DFT results

[DFT-r2SCAN] BaCa2As2 [P-3m1]: elastic stiffness constant C33 = 53.96 GPa, elastic stiffness constant C44 = 30.33 GPa, VRH Poisson's ratio = 0.255, polycrystalline longitudinal elastic wave velocity v_l = 4.325 km s⁻¹, speed of sound (shear waves, polycrystal) = 2.480 km s⁻¹, θ_D from the mean sound velocity = 255.6 K